{"compound": "ScSb (scandium antimonide)", "space_group": "P63/mmc", "system": "element: Sc", "method": "PBEsol, harmonic", "PBEsol frequency of the lowest zone-center optical mode (imaginary given as negative) [1/cm]": 75, "GGA-PBEsol frequency of the top Gamma-point phonon excluding the LO shift [1/cm]": 260, "lowest phonon frequency at cell-doubling q-points (PBEsol, negative if imaginary) [1/cm]": 40, "GGA-PBEsol frequency of the leading phonon instability (negative, 0 if absent) [1/cm]": 0, "upper edge of the PBEsol phonon spectrum [1/cm]": 260, "mean vibrational frequency calculated with the PBEsol functional [1/cm]": 153}
{"compound": "Sc2IrIn", "space_group": "P4/mmm", "method": "linear response in PBEsol", "electron-phonon coupling strength": 0.32}
{"compound": "BaTl6", "space_group": "R-3", "method": "DFT-r2SCAN", "density [g/cm^3]": 10.14, "signed distance to the hull of all other phases (positive above) [meV per atom]": 61, "cohesive energy [eV/atom]": 2.25, "DOS(E_F) [per eV per atom]": 0.62}
{"compound": "ZrTc2", "space_group": "Fd-3m", "method": "DFT-PBEsol", "formation energy per atom [eV/atom]": -0.28}
{"compound": "LiClF2", "space_group": "R-3m", "method": "r2SCAN+rVV10", "formation energy per atom [eV/atom]": -1.77}
{"compound": "BaZn2", "space_group": "Imma", "method": "DFT-PBE", "volume [Å³ per atom]": 26.6}
{"compound": "As2Te2Se", "space_group": "R-3m", "method": "DFT-HSE06", "computed smallest valence-to-conduction band separation at the same k-point [eV]": 0.94}
{"compound": "CaPb4(PO4)3(OH)", "space_group": "P63", "method": "DFT-r2SCAN", "density [g/cm^3]": 6.38, "signed distance to the hull of all other phases (positive above) [meV per atom]": -4, "cohesive energy [eV/atom]": 5.04}
{"compound": "K2CN2 (potassium cyanamide)", "space_group": "P21", "method": "DFT-HSE06", "computed smallest valence-to-conduction band separation at the same k-point [eV]": 4.37}
{"compound": "MgAuIn", "space_group": "F-43m", "system": "wavelength: 633, thickness: 10", "method": "DFT-PBE", "lowest plasma energy ħω_p over all polarisations [eV]": 7.31, "633 nm reflectivity [%]": 82, "localised surface plasmon Q factor (−ε_1/ε_2) for 633 nm light": 2.32, "CIELAB L*": 81, "redness (a*)": 24, "b* value": 0.00}
{"compound": "TcMnAs", "space_group": "P-62m", "method": "DFT-r2SCAN", "root-mean-square band velocity at E_F [10⁵ m/s]": 2.17, "majority-minus-minority spin difference in the squared Drude plasma frequency Δ(ω_p²) [eV²]": 0.5}
{"compound": "Ce3O2N2Te", "space_group": "P-4m2", "method": "DFT-r2SCAN", "computed band gap E_g [eV]": 0.77}
{"compound": "Li2BaTiSe4", "space_group": "I-42m", "method": "DFT-r2SCAN", "formation energy per atom [eV/atom]": -1.62}
{"compound": "Heusler Co2FeIn", "space_group": "Fm-3m", "method": "DFT-PBEsol", "electrical resistivity due to phonon scattering at 300 K along the least resistive direction [micro-ohm cm]": 5.53, "average transport spin polarization P (phonon scattering only) [%]": 71, "absolute value of the average spin polarisation of the phonon-limited current [%]": 71, "highest spin polarisation of the phonon-limited conductivity along any direction [%]": 71}
{"compound": "LuOI", "space_group": "Cmcm", "method": "r2SCAN+D4", "remark": "without LO-TO splitting", "top zone-centre optical mode [1/cm]": 539}
{"compound": "CaNbO3(OH)", "space_group": "Pca21", "method": "DFT-r2SCAN", "density [g/cm^3]": 4.14, "signed distance to the hull of all other phases (positive above) [meV per atom]": -2, "cohesive energy [eV/atom]": 5.91}
{"compound": "VSbO4 (vanadium antimonate)", "space_group": "C2/c", "method": "r2SCAN, of the electrons alone, at long wavelengths", "refractive index": 2.335, "double refraction": 0.435}
{"compound": "BeCN2", "space_group": "Pc", "method": "DFT-r2SCAN", "high-frequency dielectric constant": 4.26, "frequency of the lowest-lying optic mode at the zone centre [1/cm]": 200, "highest optical phonon frequency for q → 0 including the nonanalytic term [1/cm]": 1687, "average frequency of the IR-active modes [1/cm]": 820}
{"compound": "PdPt3S4", "space_group": "Pmmm", "system": "temperature: 300", "method": "Boltzmann equation in PET-MAD, on a structure that the potential relaxed and DFT didn't", "fractional contribution of the wave-like channel to κ_ph at T = 300 K from the BTE using a machine-learning potential (MLP) [%]": 0.0, "fractional four-phonon scattering rate Γ_4/Γ_tot of heat-carrying phonons at 300 K from the Boltzmann transport equation (BTE) using an ML interatomic potential [%]": 8, "mean free path above which phonons carry half of the heat at 300 K (Boltzmann transport, machine-learned potential) [nm]": 136.2}
{"compound": "CaPtP", "space_group": "P-6m2", "method": "PBEsol with the coupling to phonons", "γ [mJ/(mol K²)]": 4.72}
{"compound": "ordered Cd0.5Zn0.5CO3", "space_group": "P-1", "method": "DFT-r2SCAN", "computed band gap E_g [eV]": 4.00}
{"compound": "La3PtIn5", "space_group": "P-62m", "method": "DFT-r2SCAN", "formation energy per atom [eV/atom]": -0.81}
{"compound": "KGaSbH", "space_group": "P3m1", "method": "DFT-r2SCAN", "ε_∞ (r2SCAN)": 8.02}
{"compound": "Na3NbO4 (sodium orthoniobate)", "space_group": "I-43m", "method": "DFT-r2SCAN", "high-frequency dielectric constant": 3.00, "min. optical phonon freq. [1/cm]": -65, "highest optical phonon frequency for q → 0 including the nonanalytic term [1/cm]": 802}